asymmetric-dimer Si₀.₅Ge₀.₅(100)-p(2×2) dosed from the pristine state to 6.5 adsorbed HF per nm², removal of one surface atom as SiF4(g), 1.23 nm² cell | HSE06//r2SCAN+rVV10 (remark: not checked against measurements; a rebuilt layer, which a real surface needn't reach; an upper bound; one random arrangement of the alloy) | removal energy (at the easiest site found, with any ligands taken from the surface) 2.00 eV
ordered Hf₀.₅Zr₀.₅O₂ in Pc, Al incorporated on the Zr sublattice complexed with N incorporated on the O sublattice, polar orthorhombic phase, Hf and Zr in alternate (001) planes, charge -1, spin 1/2, on the O site with 1 Hf and 2 Zr at a mean 2.11 Å, about C1 symmetry, nucleus: N with 1 Al at 1.97 Å, 1 Hf at 2.22 Å and 1 Zr at 2.25 Å, part of the defect and with the most spin | HSE06 hybrid DFT | isotropic ¹⁴N hyperfine coupling a 22.5 MHz | axial ¹⁴N hyperfine coupling b (A∥ = a + 2b) 37.9 MHz | quadrupole coupling eQVzz/h of ¹⁴N 5.71 MHz | field-gradient asymmetry η 0.18 | net spin on the atom (in its Voronoi cell) 0.871 electrons | net s spin on the atom (in its PAW sphere) 0.019 electrons
amorphous Si2N2O with 1.7 NH2, 3.4 OH and 3.4 NH per nm², etch step (*N)(*O)2Si(NH2) + HCl(g) → (*N)(*O)2SiCl + NH3(g) (HCl replacing NH2), at the Si that starts bonded to O at 1.63, O at 1.64, N at 1.71 and N at 1.72 Å, whose 1.71 Å bond breaks, 1.18 nm² cell | transition-state theory on r2SCAN+rVV10 (remark: this method missed its lab check on barriers; a higher saddle may lie on the way; its edge-sharing tetrahedra may be unusually reactive; one patch of a glass that a learned potential made; one site of one small amorphous model; the saddle covers only a later part of the step; the surface is metastable, as it has a lower form) | log10 of the rate of crossing the barrier in s⁻¹ (from the gas at 1 Torr, per free site, 250 °C) 1.8 | log10 of the rate of crossing the barrier in s⁻¹ (from the gas at 1 Torr, per free site, 600 °C) 1.9
monoclinic ZrO2 in P21/c, Cl on O's site next to Ge on Zr's site, charge 0, spin 1/2, on the O site with 3 Zr at a mean 2.09 Å, about C1 symmetry, nucleus: Ge with 4 O at 1.82 to 2.16 Å and 1 Cl at 2.43 Å, part of the defect and with the most spin | HSE06 hybrid DFT (remark: this charge is never the stable one; the sign means little, as η is near 1) | quadrupole coupling eQVzz/h of ⁷³Ge -31.8 MHz | field-gradient asymmetry η 0.93
CoH(PF₃)₄* + H* → Co(PF₃)₄* + H₂* on CoSi₂(111) (Si termination, precovered with 8.1 H per nm²), 1.49 nm² cell | RPBE//rev-vdW-DF2 (remark: the layer has a lower arrangement that the search missed; further bonds break past the saddle) | activation barrier from the separately adsorbed reactants 1.00 eV
BN, recoiling N atom, hexagonal BN structure, bonded to 3 B, 192-atom cell at 0 K, at r2SCAN+rVV10's lattice, kicked along [1 -0.27 -0.73 -0.74], 64° from pointing at a bonded neighbour, on a line that passes 0.7 Å from the B atom 4.0 Å ahead | r2SCAN molecular dynamics | farthest excursion of the struck atom (after a recoil of 11.9 eV) 1.53 Å | farthest excursion of the struck atom (after a recoil of 14.3 eV) 1.74 Å | farthest excursion of the struck atom (after a recoil of 17.2 eV) 2.00 Å | farthest excursion of the struck atom (after a recoil of 20.6 eV) 3.00 Å | farthest excursion of the struck atom (after a recoil of 24.8 eV) 3.17 Å | farthest excursion of the struck atom (after a recoil of 27.1 eV) 3.03 Å
cubic diamond (carbon), substitutional As complexed with substitutional Be, in its lowest form at each charge | HSE06 hybrid DFT | transition level above valence band (+1/0) 1.65 eV | pressure coefficient of the transition level's height above the valence band (+1/0) 12 meV/GPa | pressure coefficient of the transition level's depth below the conduction band (+1/0) -7 meV/GPa
free-standing rock-salt (Fm-3m) ZnO(100) slab with 8 cation layers, 2×2 cell, with 2 HF taken up on each face per 36 Å² cell | one-shot HSE06 on r2SCAN+rVV10 orbitals and geometries (remark: not checked against measurements; sensitive to the arrangement of H; the k-mesh can miss a band edge) | ionisation energy (mean of both faces) 5.34 eV | electron affinity (mean of both faces) 2.59 eV | calculated band gap (counting any surface states) 2.75 eV
ferroelectric Pca2_1 Hf₀.₅Zr₀.₅O₂(111) film sandwiched between Ru(0001) electrodes under short-circuit conditions, 6 cation planes thick, ordered alloy, hcp Ru strained to fit the film, abrupt single-domain model, polarization counted from cubic fluorite, with Mg in place of all the outermost cations and 1 O removed for each outermost cation at its top interface, polarized away from the top interface | r2SCAN+rVV10 (remark: not checked against measurements) | out-of-plane electric field in the film (negative if it opposes the polarization) -6.3 MV/cm
the gas-phase protolysis Si(CH3)4 + CH3CH2OH → Si(CH3)3(OCH2CH3) + CH4 | transition-state theory with Eckart tunneling on r2SCAN-D4//ωB97X-D3(BJ) (remark: the same calculation in ωB97M-V missed its lab check on rates) | log10 of the rate constant in cm³ molecule⁻¹ s⁻¹ (100 °C, high-pressure limit) -38.8 | log10 of the rate constant in cm³ molecule⁻¹ s⁻¹ (200 °C, high-pressure limit) -33.6 | log10 of the rate constant in cm³ molecule⁻¹ s⁻¹ (300 °C, high-pressure limit) -30.2 | log10 of the rate constant in cm³ molecule⁻¹ s⁻¹ (400 °C, high-pressure limit) -27.9
moly disilicide (MoSi₂) in I4/mmm, vacancy-assisted Hf migration, on Mo's site, paired with a vacancy of Mo | PBEsol on r2SCAN geometries (remark: not checked against measurements; may not be converged with the cell's size) | solute-vacancy binding energy (positive if they attract) 0.08 eV
hydroxylated α-Al2O3(0001), with 15.3 bridging OH per nm², reaction O-H* + SiH3Me → O-SiH2Me* + H2 (first ligand exchange), 1.37 nm² cell | r2SCAN+rVV10 | highest occupied level of the slab (before the step, relative to vacuum) -5.57 eV | lowest unoccupied level of the slab (before the step, relative to vacuum) -0.60 eV | highest occupied level of the slab (after the step, with any gaseous product gone, relative to vacuum) -5.70 eV | lowest unoccupied level of the slab (after the step, with any gaseous product gone, relative to vacuum) -0.60 eV
bare monoclinic WO3(001), ligand transfer O* + Hacac → O-H* + acac*, which hands acac to a top W atom (originally bonded to 5 O), 1.08 nm² cell | r2SCAN+rVV10 (remark: its electronic state is in doubt; the saddle covers only part of the step; the saddle may be that of another motion) | zero-point correction to the activation barrier (from the adsorbed state) -0.07 eV | zero-point correction to the transition-state energy (relative to the separated reactants) -0.03 eV
one fluorine atom introduced into the amorphous TiN structure, in one cell, at the highest saddle of the easiest endless path, with nearby atoms Ti 2.03, Ti 2.03, Ti 2.09, N 2.23 Å away, without zero-point energy | RPBE on rescaled r2SCAN geometries (remark: not checked against measurements; the glass itself settled at a site, which makes this unsure; a most stable site has a host atom moved to another place, and a lower one may have been missed; for H in metallic glasses such barriers are mostly above the measured ones; a learned potential made the glass) | activation energy of diffusion 3.11 eV
pristine bixbyite-type In₂O₃(111), surface In atom (bonded to 5 O, and to O of the adsorbate; 0.9 Å below the adsorbate-free surface's top heavy atom) beside intact adsorbed EtOH, coverage 0.56 per nm² | r2SCAN on r2SCAN+rVV10 geometries | Bader charge of In (ground state) 1.92 e | Bader charge of In (with the core hole, counting its charge) 2.35 e
ZrBr₄(g) + 2 SiHCl₃(g) + 4 H₂(g) → ZrSi₂(s) + 4 HBr(g) + 6 HCl(g) | optB88-vdW//rev-vdW-DF2 (remark: this method missed its lab check, putting depositions too far uphill) | electronic reaction energy 8.69 eV | reaction free energy with each gas at 1 bar (200 °C) 6.65 eV | reaction free energy with each gas at 1 bar (300 °C) 6.24 eV | reaction free energy with each gas at 1 bar (400 °C) 5.84 eV
ferroelectric Pca2_1 Hf₀.₅Zr₀.₅O₂(001) film sandwiched between V(110) electrodes under short-circuit conditions, 8 cation planes thick, ordered alloy, bcc V strained to fit the film, abrupt single-domain model, polarization counted from cubic fluorite, polarized from bottom to top, with one O moved from the film's outermost layer into the electrode at the top interface, one per 79 Å², neutral cell, planes counted from the interface that the polarization points away from | r2SCAN+rVV10 (remark: not checked against measurements) | mean cation Bader charge in cation plane 7 2.65 e | mean cation Bader charge in cation plane 8 1.99 e
solid In(C9H15O2)3 (C9H15O2 has SMILES CCCCC(C(C)=O)=C(C)[O-]), molecular crystal, space group P-1, 2 formula units per primitive cell, hypothetical packing copied from the Co analogue | rev-vdW-DF2 (remark: this method missed its lab check on differences between like compounds; this functional's sublimation energies depend on the pseudopotentials) | static sublimation energy (no vibrations) 195.4 kJ/mol | sublimation enthalpy at 298 K (estimated as the static energy minus 2RT) 190.4 kJ/mol | energy to separate the crystal into unrelaxed molecules 219.1 kJ/mol | energy change of a free molecule on relaxing from its shape in the crystal -23.8 kJ/mol
Hf₀.₅Zr₀.₅O₂:(Al,Ta) in the polar Pca2₁ phase, on 6.25% and 6.25% of cation sites respectively, (001) film at 0% biaxial strain, one quasi-random Hf14Zr14Al2Ta2O64 cell, lowest unconstrained path found for polarization reversal in 32 formula units | HSE06 on r2SCAN+rVV10 geometries | calculated band gap (at the transition state) 5.57 eV
the reaction Al(CH3CH(CH2)CH3)3Cl* + Ni(tmeda)Cl* → Ni(CH3CH(CH2)CH3)(tmeda)Cl* + Al(CH3CH(CH2)CH3)2Cl* on Al-terminated NiAl(100), tmeda: tetramethylethylenediamine | r2SCAN+rVV10//rev-vdW-DF2 (remark: the same calculation in rev-vdW-DF2 missed its lab check; close to its periodic image, so may depend on the cell's size; only an estimate, as no saddle converged) | activation barrier from the separately adsorbed reactants 3.05 eV
2H-aluminium nitride, N monovacancy complexed with H at an interstitial site, charge -2, Cs symmetry, atom: the defect's H, with 3 Al as neighbours | r2SCAN meta-GGA | on-site force constant (stiffest axis, with all other atoms held) 16.4 eV/Å² | on-site force constant (middle axis, with all other atoms held) 7.46 eV/Å² | on-site force constant (softest axis, with all other atoms held) 4.86 eV/Å² | harmonic zero-point energy with H less that with D 84 meV
amorphous gallium zinc oxide with an atomic Ga:Zn ratio of 1:5, O atom (bonded to 1 Ga and 3 Zn; 3.62 Å from the defect) at an O vacancy (charge +2; the missing O was bonded to 2 Ga and 1 Zn; nearest metals Ga at 2.1 Å, Zn at 2.6 Å, Zn at 3.0 Å, Ga at 3.3 Å and Zn at 3.4 Å) | LAK on r2SCAN geometries (remark: such values missed their lab check; a learned potential made the glass; the sign means little, as η is near 1) | quadrupole coupling C_Q of ¹⁷O -2.80 MHz
polar orthorhombic (Pca21) Hf0.5Zr0.5O2 with Sr on 3.12% of the cation sites and compensating vacancies on 1.56% of the O sites, (001) film at 0% biaxial strain, one quasi-random Zr16Hf15SrO63 cell, uniform polarization reversal with the polar and spacer layers swapping roles | HSE06 on r2SCAN+rVV10 geometries | calculated band gap (at the transition state) 5.41 eV
interstitial H in a non-crystalline In-Ga-Sn mixed oxide (In:Ga:Sn = 4:1:1 by moles of metal), charge +1, as a hydroxyl whose O is bonded to Ga at 2.04 Å, In at 2.33 Å, In at 2.38 Å, with the next O 1.7 Å from H | r2SCAN meta-GGA (remark: a learned potential made the glass; this method's wavenumbers just missed their lab check) | harmonic O-H stretch wavenumber 3018 cm-1 | O-H bond length 1.001 Å | Bader charge of H 0.62 e
bilayer of WSiGeN4 (N-Si-N-W-N-Ge-N from the bottom) on MoSi2N4 in AbBcBbA AcCbCcA stacking, sites lettered from the bottom, anions in capitals, strained to a common lattice | r2SCAN+rVV10 (remark: not checked against measurements) | energy relative to AbBcBbA BaAcAaB stacking 86.27 meV per unit cell | interlayer spacing between the facing atomic planes 3.487 Å | electrostatic potential step (vacuum above minus below) -556.5 mV
amorphous mixed oxide of indium, gallium and zinc in the atomic proportions 1:2:1, Zn atom (bonded to 4 O; to 5 O without the defect; 2.46 Å from the defect) at an O vacancy (charge +2; the missing O was bonded to 2 Ga and 2 Zn; nearest metals Ga at 2.1 Å, Zn at 2.2 Å, Zn at 2.5 Å, Ga at 2.6 Å and Ga at 3.4 Å) | LAK on r2SCAN geometries (remark: such values missed their lab check; a learned potential made the glass) | quadrupole coupling C_Q of ⁶⁷Zn 21.3 MHz
rearranged form of bare C54-TiSi2(001), after adsorbing 23.0 F per nm², removal of one surface atom as SiF4(g), 1.57 nm² cell | r2SCAN+rVV10 (remark: not checked against measurements; a rebuilt layer, which a real surface needn't reach; an upper bound; its electronic state is in doubt; r2SCAN+rVV10's magnetism here may be an artefact) | removal energy (at the easiest site found, with any ligands taken from the surface) 0.93 eV
m-HfO₂(-111) fluorinated to 18.3 F atoms/nm², one impact of a neutral 25 eV Ar atom, incident at 55° from the normal, on a line that passes 1.85 Å from F 1.2 Å above the top and 0.91 Å from F 0.9 Å above the top, slab at 0 K | r2SCAN molecular dynamics (remark: one trajectory, not a mean) | greatest depth of the Ar (below the host's highest atom, negative above it) -2.21 Å | closest approach of the projectile to any F atom 1.73 Å | closest approach of the projectile to any Hf atom 2.44 Å | closest approach of the projectile to any O atom 2.81 Å
gaseous Ni(dmae)2⁺, doublet, cation of: bis(2-dimethylaminoethoxo)nickel | ωB97X-D3(BJ) | zero-point energy 8.079 eV
O vacancy with added F near the interface of monoclinic HfO₂(001) on amorphous SiO₂, 2.5 Å into the monoclinic HfO2 from interface 1 | HISS (remark: one site in one model; not checked against measurements) | passivation reaction energy (negative if exothermic) exchanging atoms with F2 molecules (Fermi level at mid-gap of monoclinic HfO2) -5.30 eV | passivation reaction energy (negative if exothermic) from HF, releasing 1/2 H2 (Fermi level at mid-gap of monoclinic HfO2) -2.26 eV
aqueous cleavage of the Si-O bond of Si(OSi(OH)3)2(OH)-OSi(OH)3 (a cluster model of SiO2) by water (helped by H3PO4), 3 further explicit waters, etchant at 1 mol/L, associative path | ωB97M-V/SMD//B3LYP-D4 (remark: this method missed its lab check; in ωB97M-V/SMD it lies below a neighboring minimum, so is no barrier from that side) | Gibbs energy of the second transition state relative to the separated reactants (H transfer, 25 °C) 62.1 kJ/mol
Si dangling bond (backed by two C and one O) with added H near the interface of SiO2 on 3C-SiC(001), 0.7 Å into the 3C-SiC from interface 1 | HISS (remark: one site in one model; a lower structure may be missing; the same calculation in HSE06 missed its lab check) | passivation reaction energy (negative if exothermic) exchanging atoms with H2 molecules (Fermi level at mid-gap of 3C-SiC) -1.28 eV